Calculated properties

[B3LYP] greenockite (CdS): unit cell dimension a = 4.227 Å, c-axis length = 6.885 Å; vs expt.: a = 4.136, c = 6.714 Å (hexagonal, 300 K)
[MS2] 2H-ZnS: unit cell dimension a = 3.801 Å, c-axis length = 6.232 Å; vs expt.: a = 3.811, c = 6.234 Å (wurtzite, from (10-10) surface unit mesh, LEED intensity analysis)